{"compound": "gaseous InMe2(SiMe3)⁺", "system": "doublet, cation of: dimethyl(trimethylsilyl)indium", "method": "ωB97X-D3(BJ)", "In-C distance (center to ligand) [Å]": 2.109, "In-Si distance [Å]": 2.803, "C-In-C angle [degrees]": 154, "C-In-Si angle [degrees]": 103}
{"compound": "the gas-phase dissociative ionization e⁻ + ScOCl → ScCl + O⁺ + 2 e⁻", "method": "r2SCAN-D4//ωB97X-D3(BJ)", "remark": "not checked against measurements; a ground state's spin is unsure", "thermochemical threshold energy at 0 K [eV]": 20.93}
{"compound": "c-[C(CH(CH₃)₂)CHCC(CH₃)(O)CHCH]* + O* → c-[C(CH(CH₂)(CH₃))CHCC(CH₃)(O)CHCH]* + OH* on Ru(10-15)", "method": "RPBE//rev-vdW-DF2", "activation barrier from the separately adsorbed reactants [eV]": 1.61}
{"compound": "lone Pt adatom at a B-type step edge on the Pt(111) surface", "method": "RPBE", "remark": "the same calculation in r2SCAN+rVV10 missed its lab check on barriers", "Ehrlich-Schwoebel barrier by a hop (descent saddle less terrace saddle) [eV]": 0.071}
{"compound": "amorphous In-Zn oxide (In:Zn = 5:1)", "system": "O atom (bonded to 3 In; 2.25 Å from the defect) at interstitial H (charge -1; as a hydroxyl; nearest metals In at 2.4 Å, In at 2.7 Å, In at 2.7 Å, In at 2.7 Å and In at 2.8 Å)", "method": "r2SCAN meta-GGA", "remark": "such values missed their lab check; a learned potential made the glass; it may ionize in a larger cell; metals trap two of the electrons, and in HSE06 such forms are almost never as stable as charge +1", "quadrupole coupling C_Q of ¹⁷O [MHz]": 5.51, "field-gradient asymmetry η": 0.24}
{"compound": "wurtzite-type AlN with lanthanum substituted on 33.3% of the cation sites", "system": "(0001) thin film under -2% biaxial strain, one quasirandom Al₃₂La₁₆N₄₈ supercell", "method": "r2SCAN+rVV10", "remark": "not checked against measurements", "longitudinal sound speed along c at open circuit [km/s]": 7.05}
{"compound": "ZnInGaO₄ (zinc indium gallium oxide)", "space_group": "R3m", "system": "B on the O site, 3a site, CN = 3 (Ga), d_avg = 1.91 Å", "method": "HSE06 hybrid DFT", "remark": "a lower state may be missing; an unsure finite-size correction; the host's gap may be too narrow", "transition level above valence band (+5/+3) [eV]": 1.31, "transition level below conduction band (+5/+3) [eV]": 1.72}
{"compound": "amorphous SiO₂ surface with an OH density of 4.1 nm⁻²", "system": "reaction O-H* + HBpin → O-B(pin)* + H2 (HBpin = pinacolborane), in-plane cell area 1.45 nm², pressure of the gas 10 Pa", "method": "transition-state theory on ωB97M-V//r2SCAN+rVV10", "remark": "r2SCAN+rVV10 missed its lab check on sticking probabilities; one patch of a glass that a learned potential made; the slab has a lower form", "Arrhenius activation energy of the reaction from the adsorbed state (250 °C) [eV]": 1.36, "log10 of the rate constant of the reaction from the adsorbed state in s⁻¹ (250 °C)": -1.9, "log10 of the reverse rate constant in s⁻¹ (250 °C)": -4.5, "log10 of the reaction probability per collision (250 °C)": -10.2}
{"compound": "gaseous PtCl2", "system": "name: platinum dichloride", "method": "ωB97M-V without VV10//ωB97X-D3(BJ)", "remark": "not checked against measurements", "mean static electronic polarizability [Å³]": 10.4}
{"compound": "Si2N2O", "space_group": "Cmc21", "system": "F on O's site next to a vacancy of N, charge -2", "method": "r2SCAN meta-GGA", "Bader charge of N (one atom 4.0 Å from the defect's centre) [e]": -2.30, "Bader charge of O (one atom 4.3 Å from the defect's centre) [e]": -1.64, "Bader charge of N (one atom 4.5 Å from the defect's centre) [e]": -2.24, "Bader charge of O (one atom 4.5 Å from the defect's centre) [e]": -1.65}
{"compound": "gaseous AuMe(CO)", "system": "name: carbonyl(methyl)gold", "method": "ωB97X-D3(BJ)", "zero-point energy [eV]": 1.190, "lowest harmonic wavenumber [cm-1]": 89, "highest harmonic wavenumber [cm-1]": 3129}
{"compound": "gaseous Sr(OH)2", "system": "name: dihydroxostrontium", "method": "ωB97M-V without VV10//ωB97X-D3(BJ)", "dipole moment [D]": 3.09}
{"compound": "gas-phase electron-impact dissociative ionization RhCl₂ + e⁻ → Cl⁺ + RhCl + 2e⁻", "method": "ωB97M-V//ωB97X-D3(BJ)", "remark": "not checked against measurements", "thermochemical threshold energy at 0 K [eV]": 16.05}
{"compound": "Ga-Zn-O in the amorphous phase (Ga:Zn at. ratio 1:5)", "system": "Zn atom (neighbours O at 1.99, 2.04, 2.09, 2.11 and 2.15 Å; nearest metal Zn at 3.01 Å; 3.95 Å from the defect) at interstitial H (charge 0; as H on metal; nearest metals Zn at 1.8 Å, Zn at 1.8 Å, Zn at 2.6 Å, Zn at 2.7 Å and Zn at 3.1 Å)", "method": "r2SCAN meta-GGA", "remark": "a learned potential made the glass; the structure isn't a minimum in HSE06; the isotropic part lacks core polarization; this form is never the stable one in HSE06", "isotropic ⁶⁷Zn hyperfine coupling [MHz]": -10.8, "principal ⁶⁷Zn hyperfine value (smallest in size) [MHz]": -8.8, "principal ⁶⁷Zn hyperfine value (middle in size) [MHz]": -10.1, "principal ⁶⁷Zn hyperfine value (largest in size) [MHz]": -13.6}
{"compound": "Si(100)-(2×1), with one OH and one H on each dimer, and every OH on the same side of the row", "system": "surface Si atom (bonded to O and 2 Si, and to O of the adsorbate; 1.4 Å below the adsorbate-free surface's top heavy atom) beside reacted butanal (inserted into a surface Si-Si bond), coverage 0.85 per nm²", "method": "r2SCAN ΔSCF on r2SCAN+rVV10 geometries", "remark": "other products may be lower", "core-level Si 2p3/2 binding energy (from the vacuum level of the adsorbate-free surface, calibrated to one measured line) [eV]": 105.19, "core-level Si 2p3/2 binding-energy shift (relative to the substrate's own line) [eV]": 1.62, "initial-state part of the Si 2p3/2 shift (relative to the substrate's own line) [eV]": 0.86, "final-state (screening) part of the Si 2p3/2 shift (relative to the substrate's own line) [eV]": 0.76}
{"compound": "A-La₂O₃", "system": "Si–vacancy defect pair (Si_La–v_O), most stable configuration of each charge state", "method": "DD-r2SCAN", "remark": "not checked against measurements", "relaxation volume (charge +2, Fermi level at the valence band top) [Å³]": -0.6, "relaxation volume (charge +2, Fermi level at the conduction band bottom) [Å³]": 0.4}
{"compound": "BH(ads) → B(ads) + H(ads) on Mo(110) at 8.9 nm⁻² Cl precoverage", "system": "1.12 nm² surface supercell", "method": "harmonic transition-state theory on optB88-vdW//rev-vdW-DF2", "remark": "the same calculation in rev-vdW-DF2 missed its lab check on clean surfaces' barriers; the surface itself rearranges; the layer rearranges into a higher form than its reference, and a lower one may exist; an adsorbed atom has sunk below the surface; the barrier may be too high, as the path starts above the reactants' lowest state", "log10 of the backward rate constant in s⁻¹ (300 °C, per site at unit coverages)": 5.9}
{"compound": "NbCl₄_ads → NbCl₃_ads + Cl_ads on silicon-terminated NbSi₂(10-12)", "method": "r2SCAN+rVV10//rev-vdW-DF2", "remark": "the same calculation in rev-vdW-DF2 missed its lab check; the saddle is mainly another motion than the bond's breaking", "activation barrier from the adsorbed reactant [eV]": 0.17}
{"compound": "2H-MoSe₂", "system": "Mg on the Mo site", "method": "HSE06 hybrid DFT", "transition level above valence band (0/-1) [eV]": 0.26, "transition level below conduction band (0/-1) [eV]": 1.15, "transition level above valence band (-1/-2) [eV]": 1.02, "transition level below conduction band (-1/-2) [eV]": 0.39}
{"compound": "In-Ga-O in the amorphous phase (In:Ga at. ratio 1:1)", "system": "Ga atom (bonded to 5 O; 3.58 Å from the defect) at an O vacancy holding one H (charge +1; as H on metal; the missing O was bonded to 1 In and 2 Ga; nearest metals Ga at 1.8 Å, Ga at 2.2 Å, In at 2.5 Å, Ga at 2.8 Å and In at 3.6 Å)", "method": "r2SCAN meta-GGA", "remark": "not checked against measurements; a learned potential made the glass; without the cell's charged background, about 0.2 eV higher per unit of positive charge; with the core hole its sign may differ", "initial-state Ga 1s binding-energy shift (relative to its element's mean in the defect-free film) [eV]": -0.30, "initial-state Ga 1s binding-energy shift (relative to the same atom without the defect) [eV]": -0.02}
{"compound": "bare bixbyite In2O3(111)", "system": "reaction InCl3(CO)* + 3 H* (on O) → In vacancy holding 3 H + InCl3(CO)(g) at a top In atom (originally bonded to 5 O), 1.78 nm² cell", "method": "ωB97M-V//r2SCAN+rVV10", "remark": "not checked against measurements; a state may be metastable; the last uptake includes an O atom's return to its site", "desorption energy of the etch product [eV]": 2.58}
{"compound": "Cu₂O(111) at zero adsorbate coverage", "system": "reaction Cu(OCH3)* + H* (on O) → Cu vacancy holding 1 H + Cu(OCH3)(g) at a top Cu atom (originally bonded to 1 O), surface unit cell of 1.24 nm²", "method": "rev-vdW-DF2//r2SCAN+rVV10", "remark": "not checked against measurements; its electronic state is in doubt", "desorption energy of the etch product [eV]": 3.01}
{"compound": "MoO₂F₂ + HCl → MoO₂ClF + HF TS (protolysis, gas phase)", "system": "on the singlet potential energy surface", "method": "ωB97X-D3(BJ)", "H-F distance (forming bond) [Å]": 1.26, "H-F Mayer bond order (forming bond)": 0.31}
{"compound": "bare W(110) surface", "system": "tris(dimethylamino)silane adsorbed, 1.13 nm² surface unit cell", "method": "transition-state theory on rev-vdW-DF2//r2SCAN+rVV10", "remark": "this method missed its lab check on desorption", "Arrhenius activation energy of molecular desorption (250 °C) [eV]": 1.84, "log10 of the rate constant of molecular desorption in s⁻¹ (150 °C)": -0.2, "log10 of the rate constant of molecular desorption in s⁻¹ (250 °C)": 4.0, "log10 of the rate constant of molecular desorption in s⁻¹ (350 °C)": 6.8, "log10 of the rate constant of molecular desorption in s⁻¹ (450 °C)": 8.8}